DD-PBE0 on HSE06 geometries predicts that S_N–V_Ga in wurtzite gallium nitride (charge -1, spin 1/2, about C1 symmetry, nucleus: Ga with 3 N at 1.92 to 1.94 Å and 1 S at 2.27 Å, 5.27 Å from the atom with the most spin) (remark: the isotropic part lacks core polarization) has a ⁶⁹Ga isotropic hyperfine coupling of 11.2 MHz and a ⁶⁹Ga anisotropic hyperfine parameter b (A∥ = a + 2b) of 2.84 MHz.